Simulation summary

Formula & Symmetry & System & Functional & Third-order force as a percentage of the second-order force for classical thermal displacements & Four-phonon percentage of the total scattering rate of heat-carrying phonons & Coherences' conductivity κ$_{C}$ as a percentage of total lattice thermal conductivity \\
\hline
GdAl3(BO3)4 & R32 & at 600 K & r2SCAN & 16 & 12 & 20 \\
tsumgallite (gallium oxyhydroxide) & - & for T = 600 K & r2SCAN & 23 & 8 & 11 \\
Bi$_{4}$Au$_{3}$Nd$_{3}$ & I$\bar{4}$3d, #220 & for T = 300 K & r2SCAN+rVV10 & 20 & 4 & 10 \\
PdNa$_{2}$F$_{4}$ & P2$_{1}$/c, #14 & for T = 300 K & r2SCAN & 24 & 12 & 19 \\
Sn$_{2}$PtFeNb$_{2}$ & I$\bar{4}$2d, #122 & for T = 300 K & r2SCAN & 12 & 3 & 2 \\
Ca2MgRuO6 & P21/c & at 600 K & r2SCAN & 23 & 13 & 24 \\
Bi$_{2}$Sr$_{2}$O$_{5}$ & Pnma, #62 & for T = 300 K & r2SCAN & 19 & 6 & 9 \\
VCrLi$_{2}$O$_{4}$ & C2/m, #12 & for T = 600 K & r2SCAN+U & 22 & 18 & 15 \\